DFT results

We ran r²SCAN on a sulfur divacancy in sphalerite (ZnS) (charge -2, atom: S with 4 Zn at 2.30 to 2.86 Å, 3.6 Å from the defect) (remark: the vacancy's electrons may be shared out unevenly) and found that its S Bader charge q (ground state) is -0.95 e and its Bader charge difference Δq of S (defective minus pristine crystal) is -0.01 e.

When an S atom (bonded to O of the surface; accepting 2 H bonds from O) of adsorbed atomic S on trimethylsilylated α-cristobalite SiO2(101) (2.4 OSiMe3/nm², 2.4 OH/nm²) (areal coverage of 0.61 per square nanometer) is calculated with r2SCAN on r2SCAN+rVV10 geometries (remark: one of several forms of this termination; at best metastable, as a reacted form is lower), the ground-state QTAIM charge of S is -0.13 e.

When an S atom (in SH; bonded to H, and to Hf of the surface; accepting an H bond from O) of reacted H2S (split into SH (on Hf) and H (on O)) on bare a-HfO2 surface (areal coverage of 0.84 per square nanometer) is calculated with r2SCAN on r2SCAN+rVV10 geometries (remark: one small patch, and a learned potential made the glass; other products may be lower), the ground-state QTAIM charge of S is -0.51 e, the QTAIM charge of S in the presence of the core hole, including the hole's charge is -0.28 e and the Bader electrons gained by the adsorbate upon core-hole creation (overestimates the charge transfer) is 0.30.

We ran r²SCAN on a S interstitial defect in TiAl3 in I4/mmm, No. 139 (energetically preferred site, S with 2 Ti and 4 Al neighbors) and found that its S Bader charge is -2.25 e and its S Bader volume is 21.2 Å3.